Calculated properties

Task: estimate the PBE0-D3(BJ)//ωB97X-D3(BJ) result for the gas-phase reaction RuCp2 + Si(NH2)4 → Ru(NH2)Cp + Si(NH2)3(cyclo[CHCHCHCHCH]) (second reactant: a molecular model of an amino group; surface modeled: silicon nitride) (remark: not checked against measurements; another of the model's groups binds in the highest saddle, which may lie too low).
Answer: transition-state enthalpy at 298 K (relative to the separated reactants, singlet path, step 1 of 2) 228.3 kJ/mol

Task: estimate the ωB97M-V//ωB97X-D3(BJ) result for the vapor-phase ligand metathesis of CrO2Cl2 with BH3 giving CrH(O)2Cl and BH2Cl (remark: not checked against measurements).
Answer: transition-state enthalpy at 298 K (relative to the separated reactants, singlet path, step 1 of 2) -11.5 kJ/mol

Task: estimate the PBE0-D3(BJ)//ωB97X-D3(BJ) result for the gas-phase ligand exchange Ru(EtCp)2 + Al(CH3)3 → Ru(EtCp)(CH3) + Al(EtCp)(CH3)2 (remark: not checked against measurements).
Answer: transition-state enthalpy at 298 K (relative to the separated reactants, singlet path, step 2 of 2) 194.7 kJ/mol

Q: What does ωB97M-V//ωB97X-D3(BJ) give for the gas-phase ligand exchange Cu(hfac)(vtms) + AlH3 → CuH(vtms) + AlH2(hfac) (hfac: hexafluoroacetylacetonate, vtms: vinyltrimethylsilane, SiC5H12) (remark: not checked against measurements)?
A: The transition-state enthalpy at 298 K (relative to the separated reactants, singlet path, step 2 of 2) is -135.0 kJ/mol.